[DFT-PBEsol] Zn6La2SiGe (Amm2): formation energy = -0.49 eV/atom
[DFT-PBEsol] VWTaC3 (P3m1): formation energy = -0.34 eV/atom